DFT results

Y3AlO6 in #148, at 9 GPa | optB86b-vdW (remark: doubtful: it includes the strain energy of another functional's geometry) | H − H(R3): -49.76 meV/atom